[rev-vdW-DF2] reaction MoHCp(CO)3* → MoH(CO)3* + (Cp)* on Mo(110) precovered with 1.7 (Cp) per nm², supercell area of 1.75 nm² (remark: this method missed its lab check on clean surfaces' barriers; only an estimate, as no saddle converged): TS energy vs. gas-phase reactant = -2.76 eV